Calculated properties

adsorbate-free InN(10-10), reaction N2H4(g) → N2H3* + H* (dissociative adsorption; N2H3 goes to the In atom and H to the N atom) at two top atoms that face each other across a trough (bare In and bare N), 1.61 nm² supercell by r²SCAN+rVV10 → Bader net atomic charge on the reacting In atom, transition state 1.53 e, Bader net atomic charge on the reacting H atom, transition state 0.49 e